Simulation summary

GaKO4Sn in P63 by PBEsol -> mean electron mass 0.37 electron masses